Computed values

| crystal | symmetry | theory | remark | energy of formation [eV/atom] |
|---|---|---|---|---|
| CsRbMnI6 | F-43m | PET-OMat-S (machine-learned potential) | - | -1.00 |
| Cu2ZnIn2Se2S3 | Cm | PBEsol | - | -0.51 |
| Mg7ScRh2Ag6 | I4mm | r2SCAN+rVV10 | - | -0.33 |
| Mg11YCu | C2/m | MS-B86bl | doubtful: it includes the strain energy of another functional's geometry | -0.03 |
| NdB3O6 | C2/c | MACE-MPA-0 (machine-learned potential) | - | -2.91 |
| MgCuP | P63mc | rev-vdW-DF2 | doubtful: it includes the strain energy of another functional's geometry | -0.41 |
| Ta2CrS6 | C2/m | PBEsol | doubtful: it includes the strain energy of another functional's geometry | -1.05 |
| Rb2KCoH6 | Fm-3m | PBEsol | - | -0.26 |
| Y2Rh2In | Immm | vdW-DF3-opt1 | doubtful: it includes the strain energy of another functional's geometry | -0.79 |
| YClBr2 | C2/m | r2SCAN+D3(BJ) | - | -2.47 |
| Sr2NbN3 | C2/c | optB88-vdW | doubtful: it includes the strain energy of another functional's geometry | -1.60 |
| Ba4Au3 | C2/m | HSE06 | - | -0.59 |
| CaMg4Ag2 | P4_2/mnm | PBEsol | - | -0.19 |
| Pt2Co4NiAl7 | Pm | SevenNet-l3i5 (machine-learned potential) | - | -0.75 |
| MgPb4Se5 | C2/m | LDA | doubtful: it includes the strain energy of another functional's geometry | -0.65 |
| In2Ga3As2Sb3 | Imm2 | HSE06 | doubtful: it includes the strain energy of another functional's geometry | -0.28 |